DFT results

| Formula | Symmetry | Theory | DOS within ~0.2 eV of E$_F$ [states/eV per atom] |
|---|---|---|---|
| HfZrRu$_2$As$_2$ | P$\bar{4}$m2 | WC | 1.192 |